Crystal  Symmetry  System  Functional  Remark  Result
adsorbate-free CoSi$_2$(111) cut to expose an intact Si-Co-Si sandwich layer  -  C atom (bonded to H and 2 C; one of 3 alike) of intact adsorbed NiCp2, at a coverage of 0.91/nm²  PBEsol ΔSCF on r²SCAN+rVV10 geometries  not checked against measurements; partly dissociated, with a bond stretched by over 18%  E$_B$(C 1s) + Φ(adsorbate-free surface) − E$_B$(C 1s of C bonded to 4 H in gas-phase CH$_4$) -1.81 eV
hydrogen-passivated Ge(100)-2×1 surface with a single H on every dimer atom  -  C atom (in C6H18HfN3; bonded to 3 H and N; one of 6 alike) of the adsorbed product of the step Ge-H* + Hf(NMe2)4 → Ge-Hf(NMe2)3* + HNMe2, at a coverage of 0.78/nm²  HSE06 ΔSCF on r²SCAN+rVV10 geometries  not checked against measurements; the product may have lower forms  C 1s CLS referenced to C bonded to 3 H and N in free Hf(NMe2)4, average of 8 like atoms -0.05 eV
monoclinic ZrO$_2$  No. 14  Cl–C defect pair ($\mathrm{Cl_{O}}$–$\mathrm{C_{O}}$), charge +3, on the O site with 3 Zr at 2.05 to 2.16 Å, atom: C with 2 O at 1.44 to 1.53 Å and 5 Zr at 2.44 to 2.83 Å, part of the defect  HSE06 ΔSCF on r²SCAN geometries  such values missed their lab check  C 1s core-level binding energy shift relative to interstitial C in charge state +4 -6.44 eV
amorphous Si$_3$N$_4$ with NH$_2$ and NH surface densities of 4.3 and 4.3 nm⁻², respectively  -  C atom (in C7H6O; bonded to H and 2 C; one of 5 alike) of reacted benzaldehyde (inserted into a surface Si-N bond), at a coverage of 0.86/nm²  HSE06 ΔSCF on r²SCAN+rVV10 geometries  not checked against measurements; one small patch, and a learned potential made the glass; the surface is metastable, as it has a lower form; other products may be lower  core-level C 1s binding-energy shift (relative to C bonded to H and 2 C in gaseous benzaldehyde, a mean over 5 such atoms) -1.15 eV
hydroxylated monoclinic HfO2(-111), with 2.3 terminal OH and 2.3 bridging OH per nm²  -  C atom (bonded to O and Ru; one of 2 alike) of intact adsorbed RuCpEt(CO)2, coverage 0.76 per nm²  r²SCAN ΔSCF on r²SCAN+rVV10 geometries  not checked against measurements  core-level C 1s binding-energy shift (relative to C bonded to O and Ru in gaseous RuCpEt(CO)2) -0.01 eV; initial-state part of the C 1s shift (relative to C bonded to O and Ru in gaseous RuCpEt(CO)2) 0.86 eV; final-state (screening) part of the C 1s shift (relative to C bonded to O and Ru in gaseous RuCpEt(CO)2) -0.87 eV
OH-terminated α-cristobalite SiO$_2$(101) bearing 4.9 single Si–OH groups per square nanometer  -  C atom (in a molecule with no bond to the surface; bonded to H and 2 C; one of 5 alike) of intact adsorbed benzaldehyde, at a coverage of 0.61/nm²  PBEsol ΔSCF on r²SCAN+rVV10 geometries  not checked against measurements  core-level C 1s binding-energy shift (relative to C bonded to H and 2 C in gaseous benzaldehyde, a mean over 5 such atoms) -0.23 eV
GaN(10$\bar{1}$0) fully covered with Ga-NH$_2$ and N-H groups (one NH$_2$ per top Ga, one H per top N)  -  C atom (in C2H3O2, which has no bond to the surface; bonded to 2 O and C) of reacted acetic acid (split into C2H3O2 (with no bond to the surface) and H (on N)), at a coverage of 1.01/nm²  HSE06 ΔSCF on r²SCAN+rVV10 geometries  not checked against measurements; other products may be lower  C 1s core-level shift (CLS) from the line of C with bonds to 2 O and to C in gas-phase AcOH -3.18 eV
4H-SiC/SiO$_2$ heterostructure formed on the polar faces (model no. 4)  -  C atom (bonded to 1 F at 1.39 Å and 3 C at 1.55 to 1.64 Å; bonded to the added F; 1.0 Å into the 4H-SiC from the interface at the Si face (0001) of 4H-SiC) at a regular C-C bond with added 2 F (charge 0; 0.4 Å into the 4H-SiC from the interface at the Si face (0001) of 4H-SiC) in a stack  HSE06 ΔSCF  atoms' shifts narrowly missed their lab check; one small model of the interface; a bond of the stack has broken; the named bond stays whole, and another breaks  E$_B$(C 1s, with defect) − E$_B$(C 1s, same atom without defect) 1.89 eV
TiN(100) (clean surface)  -  C atom (in C9H17N2Zr; bonded to 3 H and N; one of 4 alike) of the adsorbed product of the step ZrCp(NMe2)3 → Zr(C5H5)(NMe2)2* + NMe2*, at a coverage of 0.86/nm²  RPBE ΔSCF on r²SCAN+rVV10 geometries  not checked against measurements; the program warned about the relaxation's electronic state; the product may have lower forms; the hole is probably overscreened in this small cell  C 1s BE shift (adsorbate-free surface WF added, ref. C bonded to 3 H and N in ZrCp(NMe2)3 gas) -1.75 eV
4H-SiC  -  F–As defect pair ($\mathrm{F_{C}}$–$\mathrm{As_{Si}}$), 4H polytype, charge +2, on the C site with 4 Si at 1.89 Å and the Si site with 4 C at 1.89 to 1.90 Å, atom: C with 3 Si at 1.88 to 1.89 Å and 1 As at 1.98 Å, 2.0 Å from the defect  PBEsol ΔSCF on r²SCAN geometries  such values missed their lab check  C 1s BE shift referenced to the same crystallographic site in the pristine host 1.00 eV; C 1s core-level binding energy shift relative to the average over C sites in the perfect crystal 0.97 eV
bare (110)-oriented molybdenum surface  -  C atom (in C5H5; bonded to H and 2 C, and to 2 Mo of the surface; one of 4 alike) of the adsorbed product of the step CoCp2 → Co(C5H5)* + C5H5*, at a coverage of 0.89/nm²  r²SCAN ΔSCF on r²SCAN+rVV10 geometries  not checked against measurements; the product may have lower forms  E$_B$(C 1s) + Φ(adsorbate-free surface) − E$_B$(C 1s of C bonded to 4 H in gas-phase CH$_4$) -1.94 eV; C 1s binding-energy shift excluding final-state relaxation, with the pre-adsorption surface work function added (reference: C bonded to 4 H in gas-phase CH$_4$) 2.30 eV; final-state (FS) term of the C 1s CLS (ref. C bound to 4 H in CH$_4$ gas, adsorbate-free surface WF added) -4.24 eV
hydroxyl-covered hexagonal La$_2$O$_3$(0001) bearing 10.0 OH groups per square nanometer  -  C atom (in C12H29N3Ta; bonded to 2 H, N and C; 2.4 Å above the adsorbate-free surface's top heavy atom; one of 3 alike) of the adsorbed product of the step O-H* + Ta(NtBu)(NEt2)3 → O-Ta(NtBu)(NEt2)2* + HNEt2, at a coverage of 0.83/nm²  r²SCAN ΔSCF on r²SCAN+rVV10 geometries  not checked against measurements; one of several forms of this termination; the surface is metastable, as it has a lower form; the product may have lower forms; a little less sure, as it converged slowly  core-level C 1s binding-energy shift (relative to C bonded to 2 H, N and C in gaseous Ta(NtBu)(NEt2)3, a mean over 6 such atoms) -1.39 eV; final-state (screening) part of the C 1s shift (relative to C bonded to 2 H, N and C in gaseous Ta(NtBu)(NEt2)3, a mean over 6 such atoms) -0.90 eV